Simulation summary

Tb$_5$Au$_2$Bi [I4/mcm]; DFT-r2SCAN; σ$_{abs}$/V for a small spherical nanoparticle in water at λ = 400–700 nm: 22 μm²/μm³; σ$_{abs}$/V for a small spherical nanoparticle in water at λ = 700–1350 nm: 6.5 μm²/μm³
Hf2Ni3Cu4 [C2/m]; DFT-r2SCAN; σ$_{abs}$/V for a small spherical nanoparticle in water at λ = 400–700 nm: 16 μm²/μm³; σ$_{abs}$/V for a small spherical nanoparticle in water at λ = 700–1350 nm: 3.8 μm²/μm³
ordered Ba$_{0.5}$Sr$_{0.5}$In$_3$ [Pmm2]; DFT-r2SCAN; σ$_{abs}$/V for a small spherical nanoparticle in water at λ = 400–700 nm: 12 μm²/μm³; σ$_{abs}$/V for a small spherical nanoparticle in water at λ = 700–1350 nm: 3.6 μm²/μm³
ScZrPdPt [F-43m]; DFT-r2SCAN; σ$_{abs}$/V for a small spherical nanoparticle in water at λ = 400–700 nm: 28 μm²/μm³; σ$_{abs}$/V for a small spherical nanoparticle in water at λ = 700–1350 nm: 6.1 μm²/μm³
Au2In [Cmc21]; DFT-r2SCAN; σ$_{abs}$/V for a small spherical nanoparticle in water at λ = 400–700 nm: 12 μm²/μm³; σ$_{abs}$/V for a small spherical nanoparticle in water at λ = 700–1350 nm: 2.5 μm²/μm³
Mn$_3$P [I$\bar{4}$]; DFT-r2SCAN; σ$_{abs}$/V for a small spherical nanoparticle in water at λ = 400–700 nm: 16 μm²/μm³; σ$_{abs}$/V for a small spherical nanoparticle in water at λ = 700–1350 nm: 4.8 μm²/μm³
SrMg$_2$ZnIn [I4mm]; DFT-r2SCAN; σ$_{abs}$/V for a small spherical nanoparticle in water at λ = 400–700 nm: 24 μm²/μm³; σ$_{abs}$/V for a small spherical nanoparticle in water at λ = 700–1350 nm: 6.3 μm²/μm³
Sc4MgIr2Zn [R-3m]; DFT-r2SCAN; σ$_{abs}$/V for a small spherical nanoparticle in water at λ = 400–700 nm: 15 μm²/μm³; σ$_{abs}$/V for a small spherical nanoparticle in water at λ = 700–1350 nm: 8.9 μm²/μm³
Cu$_{11}$As$_3$ [Amm2]; DFT-r2SCAN; σ$_{abs}$/V for a small spherical nanoparticle in water at λ = 400–700 nm: 15 μm²/μm³; σ$_{abs}$/V for a small spherical nanoparticle in water at λ = 700–1350 nm: 4.1 μm²/μm³
Ta$_2$VMo$_6$ [C2/m]; DFT-r2SCAN; σ$_{abs}$/V for a small spherical nanoparticle in water at λ = 400–700 nm: 10 μm²/μm³; σ$_{abs}$/V for a small spherical nanoparticle in water at λ = 700–1350 nm: 3.7 μm²/μm³
Ca$_2$Ir$_4$GaP$_3$ [P$\bar{4}$m2]; DFT-r2SCAN; σ$_{abs}$/V for a small spherical nanoparticle in water at λ = 400–700 nm: 19 μm²/μm³; σ$_{abs}$/V for a small spherical nanoparticle in water at λ = 700–1350 nm: 5.3 μm²/μm³
W2Rh9Cu [P4/mmm]; DFT-r2SCAN; σ$_{abs}$/V for a small spherical nanoparticle in water at λ = 400–700 nm: 6.6 μm²/μm³; σ$_{abs}$/V for a small spherical nanoparticle in water at λ = 700–1350 nm: 2.3 μm²/μm³
CaScAgAu [F-43m]; DFT-r2SCAN; σ$_{abs}$/V for a small spherical nanoparticle in water at λ = 400–700 nm: 38 μm²/μm³; σ$_{abs}$/V for a small spherical nanoparticle in water at λ = 700–1350 nm: 8.0 μm²/μm³
Rb$_2$HgPtBr$_6$ [Fm$\bar{3}$m]; r2SCAN+rVV10; σ$_{abs}$/V for a small spherical nanoparticle in water at λ = 400–700 nm: 37 μm²/μm³; σ$_{abs}$/V for a small spherical nanoparticle in water at λ = 700–1350 nm: 14 μm²/μm³
Mg3Au4Al [P4/mmm]; DFT-r2SCAN; σ$_{abs}$/V for a small spherical nanoparticle in water at λ = 400–700 nm: 7.3 μm²/μm³; σ$_{abs}$/V for a small spherical nanoparticle in water at λ = 700–1350 nm: 2.4 μm²/μm³
TiPd$_{12}$Sn$_3$ [P4/mmm]; DFT-r2SCAN; σ$_{abs}$/V for a small spherical nanoparticle in water at λ = 400–700 nm: 12 μm²/μm³; σ$_{abs}$/V for a small spherical nanoparticle in water at λ = 700–1350 nm: 2.7 μm²/μm³